Simulation summary

When the point defect Os_Al in w-AlN (charge +3, spin 1, about C3v symmetry, nucleus: N with 1 Os at 1.86 Å and 3 Al at 2.00 to 2.03 Å, 1.86 Å from the atom with the most spin, mean of 3 alike) is calculated with DD-PBE0 on HSE06 geometries, the isotropic ¹⁴N hyperfine coupling a is 0.28 MHz, the axial ¹⁴N hyperfine coupling b (A∥ = a + 2b) is -2.39 MHz, the quadrupole coupling eQVzz/h of ¹⁴N is 1.74 MHz and the net spin on the atom (in its Voronoi cell) is 0.140 electrons.